Relaxed structures from a DFT study of a Si vacancy near the interface of Hf0.5Zr0.5O2/SiO2 on Si(001)

They can include metastable forms and reference structures, such as a clean host or a free molecule. Learned potentials proposed many of the starting structures, and made any amorphous part.

A periodic cell (H4Hf17O130Si121Zr16, net moment 2 μB), relaxed in r2SCAN:
288
Lattice="10.8885 0 0 0 10.8885 0 1.0861 -0.355 38.0228" pbc="T T T"
O 2.855 2.743 0.142
O 8.322 8.129 0.199
Si 4.033 3.869 0.289
Si 9.467 9.283 0.265
Si 1.595 1.743 0.419
Si 2.014 7.063 0.386
Si 4.113 9.403 0.427
Si 7.21 6.983 0.503
Si 7.515 1.814 0.574
Si 9.188 3.594 0.609
Si 0.249 8.163 1.547
Si 2.833 0.067 1.622
Si 8.491 0.035 1.72
Si 5.678 2.8 1.656
Si 3.032 5.474 1.731
Si 8.318 5.399 1.806
Si 5.643 8.209 1.751
Si 0.107 2.777 1.858
Si 4.276 1.4 2.983
Si 9.795 6.81 3.006
Si 1.535 9.546 3.006
Si 1.563 4.168 3.083
Si 4.349 6.818 3.134
Si 7.044 9.59 3.055
Si 9.789 1.31 3.202
Si 6.93 4.12 3.167
Si 5.638 0.049 4.388
Si 2.934 2.757 4.395
Si 2.918 8.203 4.394
Si 8.412 8.182 4.378
Si 0.263 -0.037 4.503
Si 8.353 2.723 4.452
Si 0.221 5.502 4.455
Si 5.647 5.483 4.545
Si 1.611 1.383 5.806
Si 6.984 1.384 5.797
Si 4.248 4.117 5.827
Si 9.732 4.108 5.794
Si 1.587 6.854 5.799
Si 7.052 6.858 5.816
Si 9.743 9.512 5.809
Si 4.294 9.557 5.766
Si 8.362 0.008 7.123
Si 0.22 2.745 7.146
Si 5.675 8.229 7.131
Si 2.965 0.02 7.171
Si 5.631 2.756 7.151
Si 2.919 5.502 7.17
Si 8.382 5.473 7.178
Si 0.218 8.164 7.172
Si 4.318 1.393 8.536
Si 9.719 1.371 8.472
Si 1.574 4.136 8.496
Si 6.907 4.19 8.51
Si 9.749 6.819 8.55
Si 1.668 9.445 8.503
Si 7.026 9.554 8.51
Si 11.093 -0.049 9.828
Si 2.956 2.8 9.847
Si 3.114 8.016 9.821
Si 5.697 0.031 9.878
Si 8.316 2.748 9.86
Si 11.105 5.45 9.894
Si 5.491 5.604 9.855
Si 8.364 8.185 9.887
Si 1.569 1.376 11.072
Si 9.683 4.093 11.199
Si 1.629 6.813 11.207
Si 6.958 6.83 11.216
Si 4.373 9.493 11.179
Si 7.027 1.37 11.293
Si 4.312 4.141 11.274
Si 9.718 9.539 11.268
Si 2.961 0.057 12.388
Si 11.062 2.652 12.441
Si 2.957 5.508 12.642
Si 8.323 5.458 12.574
Si 11.129 8.174 12.571
Si 8.34 -0.03 12.707
Si 5.678 2.74 12.659
Si 5.698 8.199 12.663
Si 1.519 4.036 13.736
Si 1.67 9.602 13.759
Si 4.273 1.304 13.91
Si 9.79 1.331 13.944
Si 9.728 6.82 13.918
Si 7.006 4.124 14.041
Si 4.257 6.928 14.062
Si 7.013 9.501 14.181
Si 2.625 2.508 15.076
Si 10.923 5.188 15.08
Si 0.561 0.182 15.184
Si 8.724 2.972 15.209
Si 3.286 8.782 15.242
Si 5.853 5.778 15.33
Si 5.098 10.419 15.253
Si 8.252 7.855 15.469
O 1.574 1.383 15.633
O 9.83 4.096 15.699
O 7.074 6.768 15.777
H 0.822 5.834 16.154
O 3.082 3.311 16.415
O 8.175 2.197 16.54
H 5.356 -0.013 16.65
O 11.204 10.245 16.584
O 5.11 5.431 16.739
O 2.5 8.66 16.709
O 8.928 8.107 16.954
Si 1.292 9.365 17.56
O 6.489 3.589 17.907
Si 7.862 2.739 18.034
Si 2.599 3.382 17.96
O 10.032 5.921 17.992
O 1.074 3.983 18.06
Si 5.312 4.672 18.142
Si 9.793 7.513 18.203
O 11.235 8.246 18.244
O 9.236 3.482 18.522
O 2.673 1.905 18.589
O 3.828 4.216 18.645
Si 10.514 4.506 18.642
O 1.971 10.266 18.72
O 7.438 1.538 19.003
O 5.927 5.603 19.317
Si 2.069 0.769 19.55
O 9.005 7.754 19.63
O 11.454 1.276 19.919
O 6.646 10.11 20.005
O 10.761 4.766 20.212
Si 7.522 0.576 20.286
O 9.117 0.273 20.455
Si 6.385 5.231 20.828
O 2.938 0.601 20.898
Si 10.381 1.042 21.079
O 7.841 4.592 21.085
Si 9.214 8.027 21.222
Hf 6.002 8.833 21.341
O 5.307 4.18 21.473
O 6.373 6.705 21.527
O 10.409 8.979 21.545
O 7.079 1.24 21.681
O 3.28 5.773 21.707
Zr 9.746 4.496 21.828
O 10.031 2.432 21.91
O 4.15 8.258 21.933
O 7.879 8.62 22.048
O 9.356 6.632 22.096
O 2.874 3.158 22.198
Si 3.913 4.379 22.236
O 1.556 7.685 22.195
O 11.018 0.297 22.374
Si 3.029 7.195 22.419
O 5.405 10.304 22.611
Hf 3.163 1.06 22.809
Zr 0.69 9.238 23.145
O 11.321 4.814 23.173
O 2.579 9.987 23.311
Zr 7.605 6.666 23.367
Hf 6.591 0.876 23.576
O 4.908 1.966 23.616
O 1.603 1.83 23.765
O 3.858 4.607 23.895
O 6.477 5.038 23.855
Hf 10.442 1.563 23.984
O 8.422 1.988 24.036
O 8.876 4.892 23.962
O 3.352 7.211 24.092
O 5.888 7.637 24.091
Hf 1.863 3.839 24.212
Zr 4.44 9.218 24.169
O 11.488 7.844 24.722
Zr 10.446 6.033 24.788
O 8.743 7.479 24.839
O 10.634 10.648 24.796
O 6.26 10.169 24.926
Hf 5.049 5.948 25.028
O 3.723 0.34 25.111
Zr 7.529 3.636 25.066
O 11 3.094 25.299
O 1.41 5.484 25.51
O 6.591 1.696 25.586
Zr 4.55 2.227 25.79
O 2.708 3.028 25.954
O 5.6 4.047 25.972
Hf 2.16 7.328 26.069
O 3.718 8.773 26.089
O 6.72 6.287 26.363
O 3.781 6.053 26.567
O 8.634 9.757 26.589
O 9.796 6.002 26.667
Zr 6.832 -0.242 26.814
Hf 8.313 7.594 26.845
Hf 10.537 10.451 26.844
O 1.467 0.797 26.921
O 1.274 9.13 26.933
O 8.007 3.757 26.972
Zr 3.031 10.481 26.971
O 9.94 1.481 27.113
Hf 0.929 2.735 27.205
O 4.725 0.884 27.406
O 6.524 8.799 27.627
Zr 6.502 4.933 27.945
O 1.892 6.875 28.107
O 9.963 7.928 28.115
O 7.296 1.141 28.247
O 10.399 3.932 28.269
O 2.246 3.762 28.394
Hf 8.886 2.515 28.465
O 4.908 3.649 28.482
Zr 3.357 5.474 28.561
O 8.028 6.183 28.612
Hf 9.96 5.868 28.834
O 5.216 6.404 28.924
O 10.611 10.342 28.937
O 2.776 9.708 28.958
Zr 11.714 8.52 29.062
Zr 5.616 1.883 29.273
O 0.906 1.872 29.433
O 7.297 3.474 29.477
Hf 5.78 8.332 29.466
O 5.418 10.47 29.722
O 3.732 1.5 29.961
O 11.076 6.933 30.21
Hf 2.35 2.956 30.286
O 9.252 1.884 30.358
O 2.912 5.091 30.456
O 7.384 8.2 30.464
Hf 3.616 10.361 30.599
Zr 10.884 0.494 30.675
O 9.544 4.685 30.81
O 4.42 8.472 30.977
O 0.904 9.367 30.985
O 5.835 2.524 31.331
Zr 7.915 3.259 31.495
O 1.974 0.869 31.686
O 1.041 3.688 31.727
Si 10.572 4.514 32.036
Si 7.711 8.419 32.03
O 3.487 3.361 32.165
O 7.077 4.969 32.162
Hf 11.164 7.869 32.235
O 2.396 7.219 32.344
O 9.173 7.863 32.298
O 9.879 0.125 32.397
O 7.465 9.971 32.389
Si 4.829 2.604 32.611
Zr 2.511 5.181 32.564
O 7.788 1.718 32.732
O 11.22 5.82 32.718
O 3.217 9.844 32.778
O 6.504 7.617 32.864
Si 8.398 0.259 33.025
O 4.28 1.116 32.994
Hf 4.061 7.962 33.042
Si 2.761 0.483 33.079
O 9.756 3.605 33.148
O 4.735 5.961 33.052
Si 6.382 5.964 33.195
O 5.438 3.334 33.938
O 11.203 8.729 34.022
O 1.934 0.787 34.399
O 2.434 5.226 34.526
O 8.238 0.074 34.646
O 7.194 5.849 34.605
Si 9.982 3.45 34.808
O 3.414 7.644 34.904
O 11.508 2.891 35.148
O 8.788 2.52 35.337
O 9.264 7.48 35.335
O 3.482 2.56 35.416
O 9.643 4.923 35.368
Si 1.956 1.965 35.526
Si 5.109 2.82 35.468
Si 2.446 6.486 35.543
Si 10.757 8.158 35.456
O 6.194 1.594 35.622
Si 8.494 6.073 35.567
Si 7.804 1.26 35.654
O 11.826 7.005 35.837
O 5.435 3.834 36.706
O 10.807 9.25 36.69
O 1.866 1.282 36.994
O 2.882 5.915 37.002
O 7.878 6.007 37.069
O 8.16 0.806 37.154
H 5.846 9.621 37.239
H 10.76 3.661 37.301
O 4.12 7.91 37.974

A periodic cell (H4Hf17O130Si121Zr16), relaxed in r2SCAN:
288
Lattice="10.8885 0 0 0 10.8885 0 1.0861 -0.355 38.0228" pbc="T T T"
O 3.007 8.266 0.018
O 2.843 2.733 0.172
O 8.307 8.12 0.231
Si 4.021 3.858 0.321
Si 9.452 9.274 0.296
Si 1.582 1.736 0.448
Si 1.992 7.05 0.422
Si 7.197 6.973 0.531
Si 4.096 9.402 0.481
Si 7.498 1.803 0.612
Si 9.171 3.586 0.656
Si 0.23 8.155 1.586
Si 2.82 0.075 1.678
Si 5.658 2.787 1.7
Si 8.468 0.019 1.758
Si 3.007 5.45 1.772
Si 8.301 5.396 1.849
Si 5.625 8.191 1.788
Si 0.095 2.763 1.896
Si 1.526 9.535 3.043
Si 4.254 1.412 3.061
Si 1.553 4.132 3.149
Si 9.783 6.801 3.054
Si 7.015 9.575 3.1
Si 9.776 1.292 3.234
Si 6.908 4.114 3.202
Si 4.318 6.806 3.168
Si 5.6 0.029 4.444
Si 2.899 8.193 4.442
Si 8.392 8.171 4.423
Si 2.916 2.744 4.527
Si 8.337 2.71 4.471
Si 0.22 5.493 4.5
Si 0.258 10.839 4.54
Si 5.613 5.473 4.58
Si 6.957 1.382 5.812
Si 9.73 4.082 5.806
Si 7.029 6.833 5.84
Si 4.26 9.539 5.842
Si 9.733 9.513 5.834
Si 1.602 1.293 5.925
Si 4.225 4.173 5.941
Si 1.567 6.857 5.86
Si 8.376 0.035 7.123
Si 0.229 2.746 7.181
Si 5.592 2.722 7.184
Si 8.345 5.42 7.17
Si 11.044 8.132 7.222
Si 5.68 8.228 7.2
Si 2.943 5.653 7.347
Si 2.891 10.736 7.367
Si 9.717 1.376 8.495
Si 6.962 4.081 8.519
Si 1.562 4.164 8.536
Si 9.668 6.773 8.539
Si 7.067 9.591 8.513
Si 4.282 1.343 8.563
Si 4.346 7.099 8.786
Si 1.482 9.25 8.793
Si 5.703 0.018 9.883
Si 11.005 -0.05 9.876
Si 8.332 2.713 9.888
Si 2.94 2.788 9.851
Si 5.661 5.487 9.91
Si 11.049 5.466 9.896
Si 8.351 8.179 9.898
Si 1.5 7.089 10.928
Si 4.4 9.264 10.901
Si 1.569 1.333 11.059
Si 9.692 4.066 11.218
Si 6.986 1.388 11.299
Si 4.281 4.154 11.264
Si 7.036 6.786 11.275
Si 9.629 9.569 11.312
Si 2.986 10.767 12.201
Si 11.093 2.639 12.433
Si 2.906 5.7 12.413
Si 8.357 5.42 12.62
Si 5.688 8.183 12.597
Si 11.065 8.192 12.553
Si 8.268 0 12.715
Si 5.625 2.753 12.658
Si 1.544 4.148 13.604
Si 1.667 9.598 13.701
Si 4.219 1.22 13.779
Si 9.768 1.332 13.908
Si 9.728 6.819 13.937
Si 4.224 6.936 13.984
Si 6.989 4.1 14.059
Si 6.972 9.506 14.155
Si 2.621 2.549 14.947
Si 0.563 0.212 15.11
Si 10.953 5.192 15.053
Si 8.739 2.963 15.201
Si 3.267 8.773 15.195
Si 5.055 10.417 15.208
Si 5.812 5.776 15.285
Si 8.217 7.86 15.446
O 1.5 1.493 15.501
O 9.866 4.083 15.657
O 7.014 6.794 15.722
H 0.873 5.791 16.137
O 3.082 3.302 16.321
O 8.226 2.176 16.542
O 11.254 10.295 16.531
H 5.297 0.029 16.592
O 5.081 5.455 16.709
O 2.493 8.65 16.671
O 8.879 8.096 16.942
Si 1.297 9.379 17.516
O 6.531 3.631 17.821
Si 2.608 3.359 17.875
Si 7.883 2.757 18.015
O 1.094 3.985 18.021
O 10.054 5.932 17.966
Si 5.321 4.67 18.094
Si 9.782 7.52 18.173
O 11.208 8.28 18.186
O 2.657 1.875 18.493
O 9.257 3.496 18.506
O 3.849 4.161 18.578
Si 10.54 4.515 18.614
O 1.971 10.252 18.702
O 7.415 1.598 19.017
O 5.913 5.585 19.294
Si 2.075 0.77 19.506
O 9.014 7.754 19.614
O 0.579 1.286 19.898
O 6.649 10.137 19.993
O 10.782 4.774 20.187
Si 7.525 0.604 20.276
O 9.123 0.301 20.419
Si 6.385 5.238 20.806
O 2.956 0.633 20.853
Si 10.389 1.058 21.055
O 7.846 4.608 21.064
Si 9.219 8.034 21.205
Hf 6.006 8.851 21.324
O 5.313 4.19 21.469
O 6.372 6.715 21.501
O 10.41 8.991 21.533
O 7.096 1.249 21.684
O 3.288 5.789 21.699
Zr 9.757 4.512 21.8
O 10.037 2.447 21.889
O 4.156 8.273 21.928
O 7.881 8.627 22.028
O 9.362 6.642 22.083
O 2.878 3.175 22.184
Si 3.919 4.394 22.229
O 1.563 7.701 22.184
O 11.018 0.31 22.354
Si 3.035 7.209 22.412
O 5.415 10.313 22.604
Hf 3.164 1.078 22.772
Zr 0.694 9.253 23.131
O 11.321 4.821 23.162
Zr 7.602 6.671 23.349
O 2.584 10.011 23.289
Hf 6.596 0.885 23.573
O 4.904 1.967 23.606
O 1.61 1.842 23.746
O 3.859 4.619 23.889
O 8.876 4.9 23.949
O 6.478 5.048 23.855
Hf 10.447 1.577 23.965
O 8.427 2 24.034
O 3.352 7.225 24.085
O 5.889 7.643 24.083
Hf 1.865 3.85 24.205
Zr 4.442 9.232 24.162
O 11.487 7.859 24.711
O 10.642 -0.221 24.788
Zr 10.443 6.046 24.775
O 8.735 7.483 24.829
O 6.262 10.177 24.924
Hf 5.05 5.959 25.029
O 3.725 0.342 25.118
Zr 7.533 3.647 25.064
O 11.005 3.098 25.292
O 1.406 5.496 25.499
O 6.591 1.707 25.578
Zr 4.548 2.231 25.782
O 2.708 3.04 25.948
O 5.599 4.054 25.972
Hf 2.157 7.337 26.065
O 3.717 8.779 26.083
O 6.715 6.3 26.368
O 3.776 6.061 26.566
O 8.641 9.766 26.584
O 9.796 6.015 26.659
Zr 6.838 -0.232 26.812
Hf 8.315 7.601 26.839
Hf 10.543 10.466 26.839
O 1.474 0.808 26.928
O 1.275 9.14 26.932
O 8.006 3.766 26.974
Zr 3.037 10.487 26.973
O 9.945 1.493 27.12
Hf 0.931 2.745 27.201
O 4.726 0.899 27.408
O 6.529 8.816 27.634
Zr 6.501 4.942 27.948
O 1.884 6.881 28.104
O 9.962 7.934 28.116
O 7.295 1.153 28.247
O 10.4 3.943 28.27
O 2.248 3.768 28.396
Hf 8.887 2.526 28.47
O 4.908 3.664 28.493
Zr 3.355 5.485 28.563
O 8.03 6.19 28.613
Hf 9.962 5.88 28.834
O 5.212 6.419 28.925
O 10.614 10.351 28.937
O 2.78 9.711 28.963
Zr 11.712 8.53 29.065
Zr 5.614 1.894 29.278
O 0.905 1.883 29.446
O 7.297 3.483 29.484
Hf 5.781 8.345 29.472
O 5.415 10.481 29.729
O 3.731 1.51 29.969
O 11.072 6.945 30.216
Hf 2.35 2.968 30.292
O 9.249 1.888 30.363
O 2.904 5.104 30.46
O 7.381 8.21 30.477
Hf 3.612 10.37 30.606
Zr 10.883 0.501 30.68
O 9.547 4.686 30.824
O 4.425 8.484 30.99
O 0.904 9.376 30.991
O 5.838 2.529 31.344
Zr 7.917 3.265 31.503
O 1.973 0.877 31.698
O 1.046 3.696 31.741
Si 7.712 8.427 32.043
Si 10.575 4.52 32.051
O 3.495 3.377 32.17
O 7.08 4.973 32.182
Hf 11.165 7.88 32.247
O 9.175 7.872 32.308
O 9.882 0.132 32.407
O 2.399 7.23 32.357
O 7.467 9.979 32.407
Si 4.831 2.614 32.625
Zr 2.515 5.191 32.575
O 7.795 1.728 32.746
O 11.223 5.83 32.726
O 3.217 9.854 32.791
O 6.509 7.624 32.88
Si 8.403 0.268 33.04
O 4.276 1.129 33.01
Si 2.759 0.492 33.092
O 4.737 5.97 33.065
Hf 4.063 7.973 33.055
O 9.765 3.613 33.168
Si 6.384 5.971 33.212
O 5.432 3.34 33.96
O 11.196 8.729 34.042
O 1.933 0.793 34.414
O 2.438 5.236 34.539
O 7.192 5.855 34.626
O 8.245 0.082 34.663
Si 9.986 3.454 34.828
O 3.418 7.652 34.921
O 11.509 2.896 35.176
O 8.792 2.525 35.358
O 3.482 2.558 35.443
O 9.643 4.927 35.391
O 9.261 7.48 35.362
Si 1.955 1.964 35.549
Si 5.108 2.82 35.49
Si 10.755 8.158 35.478
O 6.197 1.597 35.638
Si 8.491 6.072 35.591
Si 2.451 6.494 35.561
Si 7.809 1.265 35.676
O 11.83 7.01 35.856
O 5.43 3.824 36.739
O 10.798 9.242 36.721
O 1.861 1.277 37.017
O 2.886 5.923 37.022
O 7.874 5.999 37.094
O 8.156 0.813 37.179
H 10.735 3.65 37.344
H 5.82 9.614 37.285

A periodic cell (H4Hf17O130Si121Zr16, charge -1, net moment 1 μB), relaxed in r2SCAN:
288
Lattice="10.8885 0 0 0 10.8885 0 1.0861 -0.355 38.0228" pbc="T T T"
O 2.817 2.776 0.146
O 8.278 8.155 0.2
Si 3.998 3.898 0.319
Si 9.425 9.307 0.294
Si 1.562 1.775 0.45
Si 1.963 7.101 0.423
Si 7.169 7.011 0.53
Si 4.057 9.445 0.468
Si 7.471 1.844 0.616
Si 9.139 3.628 0.65
Si 0.191 8.187 1.595
Si 2.795 0.115 1.678
Si 8.445 0.058 1.749
Si 5.631 2.829 1.701
Si 2.995 5.512 1.756
Si 5.59 8.235 1.771
Si 0.071 2.812 1.882
Si 8.268 5.435 1.851
Si 1.5 9.568 3.039
Si 4.224 1.458 3.058
Si 1.519 4.213 3.111
Si 9.724 6.849 3.074
Si 6.981 9.621 3.083
Si 9.753 1.336 3.222
Si 6.879 4.157 3.213
Si 4.307 6.848 3.174
Si 5.582 0.071 4.434
Si 2.88 8.229 4.442
Si 8.31 8.212 4.444
Si 0.228 -0.012 4.523
Si 8.315 2.749 4.471
Si 2.892 2.846 4.47
Si 0.183 5.543 4.495
Si 5.597 5.52 4.604
Si 1.572 1.418 5.82
Si 6.938 1.42 5.816
Si 9.688 4.139 5.811
Si 9.69 9.544 5.813
Si 4.258 9.572 5.831
Si 4.188 4.225 5.947
Si 1.552 6.878 5.854
Si 6.943 6.902 5.926
Si 8.333 0.044 7.128
Si 2.917 0.054 7.195
Si 5.59 2.79 7.179
Si 11.073 2.772 7.154
Si 8.339 5.496 7.203
Si 11.04 8.19 7.178
Si 5.509 8.222 7.339
Si 2.904 5.677 7.375
Si 9.67 1.416 8.484
Si 1.542 4.141 8.515
Si 6.913 4.174 8.542
Si 1.504 9.565 8.472
Si 7.028 9.58 8.518
Si 4.31 1.391 8.556
Si 9.734 6.81 8.57
Si 4.01 7.197 9.066
Si 11.021 0.002 9.821
Si 5.704 0.029 9.895
Si 2.948 2.797 9.852
Si 8.299 2.757 9.877
Si 11.096 5.442 9.924
Si 5.557 5.555 9.942
Si 8.359 8.183 9.892
Si 4.398 9.269 10.905
Si 1.786 6.834 10.953
Si 1.592 1.326 11.058
Si 9.707 4.052 11.21
Si 7.047 1.347 11.293
Si 4.331 4.085 11.307
Si 7.038 6.783 11.268
Si 9.74 9.511 11.263
Si 3.012 10.761 12.211
Si 11.104 2.611 12.431
Si 11.237 8.103 12.434
Si 8.381 5.413 12.602
Si 2.956 5.519 12.558
Si 5.705 8.18 12.591
Si 8.359 -0.065 12.69
Si 5.691 2.686 12.663
Si 1.558 4.026 13.697
Si 1.704 9.547 13.69
Si 4.262 1.187 13.791
Si 9.809 1.298 13.921
Si 9.816 6.804 13.871
Si 7.024 4.077 14.043
Si 4.281 6.899 14.003
Si 7.024 9.466 14.141
Si 2.652 2.446 14.996
Si 0.589 0.136 15.114
Si 10.966 5.16 15.055
Si 8.759 2.943 15.193
Si 3.313 8.738 15.192
Si 5.107 10.376 15.202
Si 5.885 5.762 15.281
Si 8.297 7.828 15.412
O 1.586 1.347 15.584
O 9.862 4.075 15.687
O 7.128 6.729 15.726
H 0.865 5.783 16.144
O 3.132 3.225 16.358
O 8.235 2.161 16.541
O 11.24 10.204 16.529
H 5.338 -0.01 16.59
O 5.145 5.444 16.711
O 2.536 8.629 16.68
O 8.953 8.068 16.924
Si 1.323 9.336 17.51
Si 2.643 3.335 17.895
O 6.551 3.604 17.871
Si 7.905 2.73 18.013
O 1.122 3.951 18.033
O 10.075 5.897 17.99
Si 5.348 4.661 18.094
Si 9.825 7.491 18.166
O 11.263 8.229 18.22
O 9.28 3.457 18.527
O 2.7 1.874 18.567
O 3.87 4.171 18.586
Si 10.565 4.477 18.612
O 1.98 10.24 18.693
O 7.449 1.558 19.011
O 5.93 5.58 19.303
Si 2.082 0.741 19.516
O 9.042 7.736 19.609
O 0.582 1.258 19.903
O 6.656 10.115 20.001
O 10.804 4.734 20.194
Si 7.534 0.582 20.278
O 9.127 0.269 20.456
Si 6.388 5.217 20.811
O 2.942 0.586 20.88
Si 10.399 1.036 21.064
O 7.85 4.593 21.087
Si 9.231 8.013 21.198
Hf 6.012 8.825 21.32
O 5.315 4.17 21.474
O 6.367 6.691 21.517
O 10.41 8.976 21.552
O 7.091 1.237 21.681
O 3.29 5.77 21.709
Zr 9.769 4.493 21.793
O 10.045 2.424 21.901
O 4.159 8.256 21.938
O 7.886 8.596 22.021
O 9.374 6.622 22.084
O 2.876 3.157 22.191
Si 3.92 4.373 22.232
O 1.565 7.683 22.195
O 11.04 0.296 22.365
Si 3.038 7.192 22.418
O 5.431 10.286 22.606
Hf 3.157 1.058 22.783
Zr 0.697 9.238 23.14
O 11.324 4.808 23.169
Zr 7.609 6.649 23.343
O 2.591 9.987 23.308
Hf 6.597 0.872 23.567
O 4.905 1.949 23.602
O 1.611 1.831 23.763
O 3.864 4.596 23.895
O 6.48 5.03 23.861
Hf 10.448 1.566 23.968
O 8.427 1.985 24.037
O 8.879 4.887 23.959
O 3.357 7.205 24.092
O 5.895 7.626 24.087
Hf 1.865 3.839 24.211
Zr 4.451 9.212 24.162
O 11.487 7.847 24.72
Zr 10.444 6.034 24.778
O 8.734 7.472 24.828
O 10.637 10.655 24.793
O 6.259 10.169 24.93
Hf 5.052 5.946 25.031
O 3.723 0.338 25.119
Zr 7.535 3.634 25.067
O 11.003 3.089 25.298
O 1.407 5.485 25.506
O 6.59 1.699 25.578
Zr 4.547 2.224 25.775
O 2.708 3.031 25.957
O 5.601 4.045 25.981
Hf 2.159 7.329 26.07
O 3.717 8.773 26.085
O 6.712 6.297 26.372
O 3.778 6.053 26.569
O 8.636 9.762 26.584
O 9.794 6.011 26.662
Zr 6.836 -0.232 26.813
Hf 8.313 7.597 26.836
Hf 10.539 10.459 26.843
O 1.468 0.802 26.928
O 1.275 9.136 26.933
O 8.005 3.764 26.976
Zr 3.034 10.484 26.97
O 9.939 1.487 27.124
Hf 0.929 2.74 27.208
O 4.722 0.901 27.408
O 6.521 8.818 27.635
Zr 6.5 4.942 27.951
O 1.888 6.881 28.107
O 9.962 7.936 28.111
O 7.29 1.154 28.25
O 10.397 3.942 28.271
O 2.242 3.77 28.399
Hf 8.884 2.525 28.473
O 4.903 3.674 28.503
Zr 3.357 5.482 28.57
O 8.029 6.192 28.613
Hf 9.96 5.88 28.835
O 5.212 6.422 28.93
O 10.609 10.35 28.94
O 2.776 9.716 28.964
Zr 11.711 8.53 29.067
Zr 5.608 1.897 29.282
O 0.899 1.883 29.442
O 7.294 3.485 29.483
Hf 5.771 8.351 29.472
O 5.41 10.492 29.733
O 3.722 1.518 29.966
O 11.07 6.946 30.212
Hf 2.34 2.972 30.296
O 9.247 1.893 30.364
O 2.896 5.108 30.461
O 7.373 8.222 30.472
Hf 3.605 10.379 30.608
Zr 10.876 0.504 30.683
O 9.54 4.696 30.815
O 4.413 8.492 30.986
O 0.898 9.38 30.991
O 5.825 2.542 31.341
Zr 7.908 3.274 31.506
O 1.964 0.885 31.694
O 1.032 3.701 31.739
Si 10.563 4.529 32.047
Si 7.703 8.432 32.04
O 3.48 3.381 32.169
O 7.066 4.983 32.172
O 9.165 7.871 32.296
Hf 11.157 7.888 32.253
O 9.871 0.139 32.406
O 2.388 7.237 32.353
O 7.461 9.982 32.409
Si 4.82 2.623 32.625
Zr 2.504 5.197 32.582
O 7.78 1.73 32.732
O 11.213 5.837 32.723
O 3.205 9.863 32.786
O 6.496 7.63 32.87
Si 8.392 0.275 33.044
O 4.268 1.134 32.998
Si 2.749 0.502 33.092
O 4.724 5.978 33.059
Hf 4.05 7.98 33.057
O 9.743 3.626 33.157
Si 6.371 5.977 33.209
O 5.42 3.355 33.952
O 11.174 8.752 34.033
O 1.919 0.808 34.407
O 2.427 5.254 34.539
O 7.177 5.865 34.618
O 8.227 0.1 34.663
Si 9.966 3.472 34.825
O 3.4 7.667 34.911
O 11.491 2.911 35.156
O 8.765 2.545 35.338
O 9.24 7.5 35.34
O 3.463 2.58 35.418
O 9.626 4.948 35.374
Si 1.938 1.982 35.545
Si 5.09 2.842 35.489
Si 10.732 8.182 35.475
O 6.174 1.613 35.623
Si 8.474 6.093 35.59
Si 2.43 6.514 35.564
Si 7.786 1.286 35.677
O 11.805 7.026 35.83
O 5.414 3.851 36.725
O 10.782 9.265 36.709
O 1.845 1.301 37.008
O 2.859 5.956 37.024
O 7.856 6.024 37.086
O 8.133 0.847 37.177
H 10.686 3.687 37.33
H 5.783 9.657 37.271
O 4.036 7.976 38.007
